Calculated properties

WC predicts that Li2ZnSiS2Te2 (space group C2, #5) (remark: doubtful: it includes the strain energy of another functional's geometry) has a ΔE_f of -0.7 eV per atom.

PET-MAD-S 1.6 (machine-learned potential) predicts that YNaPb2S4 (space group P2/m, #10) has a ΔE_f of -1.4 eV per atom.

DFT (LDA) gives K2NiF4-type Ca2SiO4 a ΔE_f of -3.5 eV per atom. As measured, Ca2SiO4 (phase not stated) has a formation enthalpy of -538 kcal/mol, or -3.333 eV/atom (298 K).

DFT-HSE06 predicts that Li2BaGeSTeSe2 (space group Cm, #8) has a ΔE_f of -1.2 eV per atom.

DFT-PBEsol gives GePb8C3 (space group P3m1, #156) a ΔE_f of 0.8 eV per atom.

SOGGA gives Ti3Si4C7 (space group R3m, #160) (remark: doubtful: it includes the strain energy of another functional's geometry) a ΔE_f of -0.1 eV per atom.

PET-OMat-S+D3(BJ) (machine-learned potential) gives NaAcPb2S4 (space group Cccm) a ΔE_f of -1.2 eV per atom.

MACE-MPA-0+D3(BJ) (machine-learned potential) predicts that MgCdHg4Se2Te4 (space group C2, #5) (remark: doubtful: it relaxed to a cell whose proportions differ from the given one's by over 8%) has a ΔE_f of -0.3 eV per atom.

DFT-PBEsol predicts that PtNi8 (space group I4/mmm) has a ΔE_f of 0.0 eV per atom.

DFT-r2SCAN predicts that Rb2CaMgSb2 (space group P-4m2, #115) has a ΔE_f of -0.9 eV per atom.

DFT-HSE06 gives SrCd6Zn4 (space group P-6m2, #187) a ΔE_f of -0.1 eV per atom.

r²SCAN-L gives RhPt5 (space group P4/mmm, #123) (remark: doubtful: it includes the strain energy of another functional's geometry) a ΔE_f of 0.0 eV per atom.

mBEEF gives Cd2Pd6B (space group Fm-3m) a ΔE_f of -0.4 eV per atom.

HSE06+D3(BJ) gives C12Cl8N4Se2 (space group C2/m) a ΔE_f of 0.3 eV per atom.

DFT-PBEsol gives HfTaAg (space group P4/nmm, #129) a ΔE_f of -0.1 eV per atom.

WC predicts that Pd8Zn2Bi (space group C2/m, #12) (remark: doubtful: it includes the strain energy of another functional's geometry) has a ΔE_f of -0.3 eV per atom.

PET-MAD-S 1.6 (machine-learned potential) predicts that IrInS4 (space group P2/m, #10) has a ΔE_f of -0.5 eV per atom.

DFT-HSE06 predicts that IrPd2 (space group I4/mmm, #139) (remark: doubtful: it includes the strain energy of another functional's geometry) has a ΔE_f of 0.2 eV per atom.

DFT-PBEsol gives Zr3CoPd2Ge3 (space group Amm2, #38) a ΔE_f of -0.9 eV per atom.

LAK predicts that BiSnPS6 (space group R3, #146) (remark: doubtful: it includes the strain energy of another functional's geometry) has a ΔE_f of -0.2 eV per atom.

DFT-r2SCAN gives ordered In0.8Ga0.2P (space group I-4, #82) a ΔE_f of -0.4 eV per atom.

MACE-MPA-0 (machine-learned potential) predicts that Cd2SnO4 (space group Fddd, #70) has a ΔE_f of -1.3 eV per atom.

DFT-PBEsol predicts that SrMnTeO6 (space group P312, #149) has a ΔE_f of -1.9 eV per atom.

MS-B86bl predicts that In6AlP5Sb2 (space group R3m, #160) has a ΔE_f of -0.2 eV per atom.